Simulation summary

transition-state theory on rev-vdW-DF2//r2SCAN+rVV10 (no better than guessing on published processes) gives the initial uptake of tetrakis(dimethylamido)zirconium after the inhibitor bis(dimethylamino)dimethylsilane (100 Pa; a full layer wherever it stays) on bare Cu(111) against ZrO₂(1̄11) (monoclinic, hydroxylated, 4.5 bridging OH per nm²) (precursor at 10 Pa) (remark: this method missed its lab check on sticking probabilities; first steps on ideal surfaces, not a film's selectivity; this approach missed its lab check on selectivity; uptake on Cu(111) may be too high; uptake on ZrO2 may be too low) a log10 of the uptake rate on Cu(111) over that on ZrO2 (150 °C) of 55.9.
B2GP-PLYP-D3(BJ)//ωB97X-D3(BJ) predicts that Br⁺ fragment ion production via e⁻ + MoO₂Br₂ → MoO₂Br + Br⁺ + 2e⁻ in the gas phase (remark: not checked against measurements) has a thermochemical threshold energy at 0 K of 15.49 eV.
HSE06 gives a Cu-on-Zn substitution in wurtzite zinc oxide (in its lowest form at each charge) (remark: not checked against measurements) a transition level above the valence band top at a hydrostatic volume change of -1.5% (+1/0) of 0.177 eV, a transition level above the valence band top at a hydrostatic volume change of +1.5% (+1/0) of 0.198 eV, a transition level above the valence band top at -2% biaxial strain in the (001) plane (+1/0) of 0.245 eV, a transition level above the valence band top at +2% biaxial strain in the (001) plane (+1/0) of 0.237 eV, a transition level above the valence band top at -1% strain under uniaxial stress along [100] in the most favourable orientation (+1/0) of 0.181 eV and a transition level above the valence band top at +1% strain under uniaxial stress along [100] in the most favourable orientation (+1/0) of 0.200 eV.
ωB97X-D3(BJ) predicts that the gas-phase ligand exchange Ni(acac)2 + AlCl3 → Ni(acac)Cl + Al(acac)Cl2 (acac: acetylacetonate) has a Ni-Cl distance (new bond in the first product) of 2.12 Å, a Ni-Cl Mayer bond order (new bond in the first product) of 1.01, a Hirshfeld charge on the Ni in the first product of 0.41 e, a Al-O distance (new bond in the second product) of 1.80 Å, a Al-O Mayer bond order (new bond in the second product) of 1.56 and a Hirshfeld charge on the Al in the second product of 0.47 e.
RPBE//r2SCAN+rVV10 predicts that the reaction SiH2Cl* + H* → SiH2* + HCl(g) (elimination from an adsorbed fragment; the group's Cl leaves with the other site's H) at two bonded surface atoms (Ge-SiH2Cl and Ge-H) on otherwise H-covered Si(110) (1.25 nm² cell) (remark: not checked against measurements; the path's product lies well above the lowest) has a reaction energy (to the separated products) of 2.25 eV.
LDA predicts that a SrTiO₃/CaHfO₃ superlattice (perovskite structure, (111) orientation) (2 and 2 cation planes in turn, stress-free, space group R3, pseudocubic axes a ≤ b ≤ c, single domain at 0 K and fixed strain) (remark: the same calculation in r2SCAN+rVV10 missed its lab check; the cell is polar, so this may be a frozen ferroelectric's response; omits the quantum motion that keeps real SrTiO3 non-polar) has a permittivity between fields of ±1 MV/cm (normal to the layers) of 33.9, a polarization induced by 1 MV/cm (normal to the layers, in the stiffer sense) of 2.80 μC/cm², an energy density stored at 1 MV/cm (normal to the layers, in the stiffer sense) of 1.38 J/cm³, a polarization induced by 1 MV/cm (normal to the layers, in the softer sense) of 3.02 μC/cm² and an energy density stored at 1 MV/cm (normal to the layers, in the softer sense) of 1.52 J/cm³.
ωB97X-D3(BJ) gives the metathesis reaction ZrCl₄ + AlI₃ → ZrCl₃I + AlClI₂ in the gas phase a Zr-Cl distance (reacting bond in the first reactant) of 2.31 Å, a Zr-Cl Mayer bond order (reacting bond in the first reactant) of 1.12, a Hirshfeld charge on the Zr in the first reactant of 0.63 e, a Al-I distance (reacting bond in the second reactant) of 2.43 Å, a Al-I Mayer bond order (reacting bond in the second reactant) of 1.29 and a Hirshfeld charge on the Al in the second reactant of 0.35 e.
ωB97X-D3(BJ) gives gaseous SiH2(OH)2 (name: dihydroxysilane) a zero-point energy of 1.250 eV, a lowest harmonic wavenumber of 249 cm-1 and a highest harmonic wavenumber of 3924 cm-1.
HSE06 ΔSCF on r2SCAN+rVV10 geometries gives a C atom (in C2H4O2; bonded to 3 H and C) of reacted acetic acid (inserted into a surface Si-Si bond) on dimerized Si(100) (2×1) with a monolayer of H, one on each dimer atom (coverage 0.85 per nm²) (remark: other products may be lower) a core-level C 1s binding energy (from the vacuum level of the adsorbate-free surface, calibrated to one measured line) of 289.69 eV.
HSE06 gives monoclinic (P21/c) ZrO2 with La on 6.25% of the cation sites, Y on 6.25% of the cation sites and compensating vacancies on 3.12% of the O sites (stress-free, one quasi-random Zr28La2Y2O62 cell) (remark: not checked against measurements) a shortest edge of the pseudocubic cell of 5.199 Å, a middle edge of the pseudocubic cell of 5.239 Å and a longest edge of the pseudocubic cell of 5.338 Å.
RPBE//rev-vdW-DF2 predicts that Al(N(CH3)3) adsorbed on Al-terminated Al3Ta(110) (remark: the same calculation in rev-vdW-DF2 missed its lab check) has a formation energy (against Al(s), CH4(g), NH3(g) and H2(g)) of 3.36 eV.
r2SCAN on r2SCAN+rVV10 geometries gives a surface Ni atom (bonded to 4 Si, and to Cl of the adsorbate; 0.1 Å above the adsorbate-free surface's top heavy atom; one of 2 alike) beside reacted MoCl5 (split into Cl4Mo (on Ni and Si) and Cl (on Si)) on NiSi(010) (clean surface, Pnma indexing, b = shortest axis) (coverage 0.89 per nm²) (remark: the thin slab distorts; the surface is metastable, as it has a lower form; other products may be lower) a Bader charge of Ni (ground state) of -0.40 e and a Bader charge of Ni (with the core hole, counting its charge) of -0.01 e.
optB88-vdW//rev-vdW-DF2 predicts that the reaction Ru(CH3)Cp(CO)2(g) + 16 O3(g) → Ru(s) + 6 CO2(g) + 2 CO(g) + 16 O2(g) + 4 H2O(g) (remark: this method missed its lab check, putting depositions too far uphill) has an electronic reaction energy of -53.79 eV, a reaction free energy with each gas at 1 bar (200 °C) of -61.11 eV, a reaction free energy with each gas at 1 bar (300 °C) of -62.68 eV and a reaction free energy with each gas at 1 bar (400 °C) of -64.21 eV.
dielectric-dependent range-separated hybrid r2SCAN gives free-standing monolayer GaTe a theoretical band gap of 2.83 eV.
r2SCAN+rVV10//rev-vdW-DF2 predicts that CH₂N on Si-terminated Mo₅Si₃(110) (remark: the same calculation in rev-vdW-DF2 missed its lab check) has a formation energy (against CH4(g), NH3(g) and H2(g)) of 0.80 eV.
PBE0-D3(BJ) gives gaseous [Ca(OiPr)2]2 a shortest Ca-O distance (centre to ligand) of 2.040 Å, a longest Ca-O distance (centre to ligand) of 2.347 Å, an intrinsic atomic orbital charge on the central Ca of 1.80 e, a Bader charge on the central Ca of 1.62 e and a distance between the two central atoms of 2.984 Å.
PBEsol gives Zr3Hg [Pm-3n] (r2SCAN structure) a ballistic conductance per area (across the (001) plane) of 0.458 ×10¹⁵ S/m², a ballistic conductance per area (across the (110) plane) of 0.473 ×10¹⁵ S/m² and a ballistic conductance per area (across the (111) plane) of 0.479 ×10¹⁵ S/m².
B2GP-PLYP-D3(BJ)//ωB97X-D3(BJ) predicts that the gas-phase ion-pair formation e⁻ + InCpMe2 → InMe2⁺ + Cp⁻ + e⁻ (remark: not checked against measurements) has a thermochemical threshold energy at 0 K of 6.65 eV.
ωB97M-V/SMD//B3LYP-D4 with no outer waters predicts that the formation of [VO₂(C₂H₄NO₂)(OH)]⁻ and H₂O from [VO₂(OH)₂]⁻ and C₂H₅NO₂ in aqueous media (ligand, in any protonation state: glycinate) (remark: not checked against measurements, and ωB97M-V/SMD's mean absolute error on binding constants is 8.1 log units) has a log10 of the equilibrium constant at 25 °C of 0.7 and a standard Gibbs energy of reaction at 25 °C of -3.8 kJ/mol.
r2SCAN+rVV10 predicts that tBuOH adsorbed on α-quartz SiO2(0001) with 9.7 geminal silanols per nm² (coverage 0.70 per nm², intact) has a net Bader charge on the adsorbate of 0.05 e and a vacuum level shift on adsorption of -0.41 eV.
r2SCAN+rVV10 gives the reaction Mo(C6H6)2 → C12H11Mo* + H* (by C-H scission) at a full inhibitor layer of aniline (bound by aniline → C6H6N* + ½ H2; 2.6 per nm²), less one molecule per cell, on bare Mo(110) (1.54 nm² cell) a reacting C-H distance at the transition state of 1.47 Å, a reacting H-Mo distance at the transition state of 1.82 Å and a reacting C-Mo distance at the transition state of 2.21 Å.
PBEsol on rescaled r2SCAN geometries predicts that a suspended (100)-oriented film, 3.04 nm in thickness, of rhodium [#225] (16 atomic layers, 300 K, current along [001]) (remark: not checked against measurements) has a ballistic conductance per width (Fermi level shifted by -0.2 eV) of 72.9 G₀/nm, a ballistic conductance per width (Fermi level shifted by -0.1 eV) of 73.6 G₀/nm, a ballistic conductance per width (Fermi level shifted by +0.1 eV) of 74.2 G₀/nm and a ballistic conductance per width (Fermi level shifted by +0.2 eV) of 76.0 G₀/nm.
HSE06 predicts that a Ca-on-Ga substitution in wurtzite gallium nitride (in its lowest form at each charge) (remark: not checked against measurements) has a lowest principal value of the elastic dipole (positive if it expands the crystal) (charge 0) of 12.2 eV, a middle principal value of the elastic dipole (positive if it expands the crystal) (charge 0) of 14.9 eV and a highest principal value of the elastic dipole (positive if it expands the crystal) (charge 0) of 15.2 eV.
harmonic transition-state theory on optB88-vdW//rev-vdW-DF2 gives the reaction SiCl3OCH(CH3)2* → CH3CH(CH3)O* + SiCl3* on Si-terminated C49-TiSi2(021) (axes a < c < b) (remark: the same calculation in rev-vdW-DF2 missed its lab check on barriers; a lower path, on which other bonds change too, may exist) a log10 of the forward rate constant in s⁻¹ (200 °C) of -3.4, a log10 of the forward rate constant in s⁻¹ (300 °C) of -0.8, a log10 of the forward rate constant in s⁻¹ (400 °C) of 1.0, a log10 of the backward rate constant in s⁻¹ (300 °C, per site at unit coverages) of -8.3 and a log10 of the reaction probability per collision from the gas (300 °C) of -12.2.
rev-vdW-DF2 gives solid Cu2(C11H23N2O)2 (C11H23N2O has SMILES CC(C)N=C([N-]C(C)C)OC(C)(C)C) (molecular crystal, space group Pbca, 4 formula units per primitive cell) a density of 1.377 g/cm³, a shortest lattice constant of 10.844 Å, a middle lattice constant of 12.846 Å, a longest lattice constant of 18.205 Å and a lowest optical phonon wavenumber at Γ of 25 cm-1.
r2SCAN on HSE06 geometries gives the complex formed by H in an interstitial position and an Al vacancy in alpha-alumina [#167] (charge 0, spin 1, about C1 symmetry, nucleus: Al with 6 O at 1.83 to 1.96 Å, 1.87 Å from the atom with the most spin) (remark: the ground state is unsure) a quadrupole coupling eQVzz/h of ²⁷Al of -1.91 MHz and a net spin on the atom (in its Voronoi cell) of -0.007 electrons.
ωB97X-D3(BJ) gives gaseous MoCl(CO)5⁺ (triplet, cation of: pentacarbonylchloromolybdenum) a Mo-Cl distance of 2.280 Å, a shortest Mo-C distance (center to ligand) of 2.136 Å, a longest Mo-C distance (center to ligand) of 2.189 Å, a smallest C-Mo-C angle of 90 degrees, a largest C-Mo-C angle of 179 degrees and a smallest C-Mo-Cl angle of 89 degrees.
LDA on r2SCAN+rVV10 geometries gives a free-standing Hf₀.₅Zr₀.₅O₂ slab (parent phase: polar orthorhombic Pca21, orientation: (111), cation layers: 5) (polar axis c, Hf and Zr in alternate planes, with 1 × (O replaced by 2 F) on each face per 45 Å² cell) (remark: not checked against measurements; includes the effect of the field from its faces' net charge) an excess energy per surface area (mean of both faces, relative to the crystal and free HF and H2O at 0 K) of 0.715 J/m², an energy relative to the bulk monoclinic (P21/c) phase and free HF and H2O at 0 K of 245.9 meV per cation and an energy change from the bare film (per O replaced by 2 F, taking up HF and giving off H2O, negative if favorable) of -2.480 eV.
CCSD(T)//ωB97X-D3(BJ) predicts that the gas-phase dissociation MoOBr2 → MoBr2 + O (remark: not checked against measurements; some of this molecule's thresholds have a large triples correction) has a bond dissociation energy at 0 K of 6.78 eV.
rev-vdW-DF2 predicts that an ordered monolayer of the carboxylic acid C12H25NO2 (R-COOH → RCOO* + ½ H2, R = 11-aminoundecyl) on clean Cu(111) single-crystal surface (remark: this kind of calculation missed its lab check) has a packing density with the lowest energy per molecule (out of 3.64, 4.55 and 5.21) of 4.55 molecules/nm².
CCSD(T)//ωB97X-D3(BJ) gives the gas-phase dissociative electron attachment e⁻ + Al(NMe2)2 → Al(NMe2) + NMe2⁻ (remark: not checked against measurements) a thermochemical threshold energy at 0 K of 1.50 eV.
HSE06 on r2SCAN geometries predicts that Mo_i in CDO (SiCOH), CH3/Si = 2/3 (Fermi level at mid-gap) (remark: not checked against measurements; the glass is a bond-switching model; a higher charge may be more stable) has a most stable charge state of 1 e.